Computed values

* ordered Al<sub>0.5</sub>Ga<sub>0.5</sub>N (space group P3m1, trigonal), (11-20) biaxial strain, ε<sub>∥</sub> = -3%, ε<sub>⊥</sub> = 0: HSE06@PBE calculated band gap 4.7 eV
* chromium monocarbide (space group P-6m2, hexagonal), with the lattice vectors of WC: MACE-MPA-0 (machine-learned potential) minimum optical phonon frequency ω<sub>min</sub> at the Γ point (imaginary modes negative) 166.3 cm^-1